HSE06 run on CoAgTe4 (P2/m), at 1.5 GPa finished: calculated electronic band gap = 0.0 eV